Computed values

When a surface W atom (bonded to 10 W, and to Cl of the adsorbate; level with the adsorbate-free surface's top heavy atom; one of 3 alike) beside the adsorbed product of the step MoO2Cl2 → MoO2Cl* + Cl* on clean W(110) (adsorbed at a surface density of 0.88 × 10¹⁴ per cm²) is calculated with r²SCAN on r²SCAN+rVV10 geometries (remark: the product may have lower forms), the Bader atomic charge q(W) in the electronic ground state is 0.12 e, the atoms-in-molecules (AIM) charge on W with the core vacancy present and its charge counted is -0.43 e and the difference between the highest and lowest initial-state W 4f7/2 shifts of like atoms is 0.08 eV.